DFT results

With r2SCAN, we obtain for Al4Co5Ti in P4/mmm, tetragonal a volume of 11.8 Å³ per atom. With r2SCAN, we obtain for V2Cr4Zn3C3 in C2/c a volume of 11.5 Å³ per atom. With r2SCAN, we obtain for Pt2Ru3Y8 in Cmmm, orthorhombic a volume of 24.4 Å³ per atom. With r2SCAN, we obtain for Al5CuMo2 in P4/mmm, tetragonal a volume of 14.5 Å³ per atom. Calculations on Ce3Ni13B2 in P6/mmm with r2SCAN yield a volume of 12.7 Å³ per atom. Calculations on Sn2IrSr2 in C2/m, monoclinic with r2SCAN yield a volume of 28.6 Å³ per atom. Calculations on YScCu in Pnma with r2SCAN yield a volume of 22.3 Å³ per atom. With r2SCAN, we obtain for LaScPd2Zn2 in P-3m1 a volume of 19.8 Å³ per atom. Calculations on NiIBr4 in C2/c, monoclinic with r²SCAN+U+rVV10 yield a volume of 30.9 Å³ per atom. With r²SCAN+rVV10, we obtain for RhNbTe5 in Cmcm, orthorhombic a volume of 27.1 Å³ per atom. Calculations on NiMgY4 in C2/c, monoclinic with r2SCAN yield a volume of 27.7 Å³ per atom. With r2SCAN, we obtain for WTa3 in R-3m, rhombohedral a volume of 17.4 Å³ per atom.